amorphous InGaZnO4 with 6.9 OH per nm², band of the O-H stretch of OH bonded to Al and In (one mode per cell) at the reacting site after the step O-H* + AlMe3 → O-AlMe2* + CH4, 1.2 nm² cell / rev-vdW-DF2 (remark: not checked against measurements; one small patch, and a learned potential made the glass; the product may have lower forms) / I$_{IR}$ per cell (E ⊥ surface) 17 km/mol
alpha-quartz SiO2 [P3221], P on Si's site next to interstitial O, net spin 1 μB at charge 0 and 0 μB at charge -1, in a metastable form at charge -1 / r2SCAN (remark: such values missed their lab check) / lattice relaxation energy in charge state 0, starting from the relaxed structure of charge state -1 1.47 eV / dimensionless Huang–Rhys coupling constant S for the defect relaxing in charge state 0 from its charge -1 geometry 38 / ħω_eff, charge state q = 0, along the 0/-1 configuration coordinate 32 meV / lattice relaxation energy in charge state -1, starting from the relaxed structure of charge state 0 1.63 eV / dimensionless Huang–Rhys coupling constant S for the defect relaxing in charge state -1 from its charge 0 geometry 40 / ħω_eff, charge state q = -1, along the 0/-1 configuration coordinate 34 meV